DFT results

a TiTa2NbC4(110) slab in P4/mmm (thickness t = 11.0 Å) was studied in PBEsol, where its electronic DOS in a window of about ±0.2 eV centered on the Fermi energy equals 0.404 states/eV per atom.

The (110) surface of K3In2Br5 in I4/mmm (6.5 Å film) was studied in HSEsol, where its theoretical electronic band gap equals 3.5 eV.

Within HSE03, a thin (110)-oriented layer of RaTe (approximately 13 Å thick, with Ba on the outermost Ra sites) is found to have a theoretical minimum direct energy gap of 1.785 eV.

Within HISS, tantalum on the scandium site in CrB-type ScSi in Cmcm (on 1 of 14 sublattice sites) is found to have an electronic DOS in a window of about ±0.4 eV centered on the Fermi energy of 0.359 states/eV per atom.

Within r²SCAN+D3(BJ), ErSeI in Pmmn (remark: not the ground state) is found to have a magnetization M of 1.0 μ_B/atom.

A neutral Ge vacancy (site 2 of 2) in Y8Ge5S in I-4 (28-atom cell) was studied in r²SCAN, where its electronic DOS in a window of about ±0.4 eV centered on the Fermi energy equals 0.739 states/eV per atom.

Within SG4, a neutral native barium interstitial in Ba2Au3Sn4Bi in P-4m2 (supercell of 30 atoms) is found to have an electronic DOS in a window of about ±0.4 eV centered on the Fermi energy of 0.413 states/eV per atom.

Within MACE-MPA-0 (machine-learned potential), a neutral vacant selenium site (site 2 of 2) in ordered In0.5Al0.5Se in R3m (28-atom simulation cell, with respect to the elemental phases) is found to have a defect formation enthalpy ΔH_f of 1.6 eV.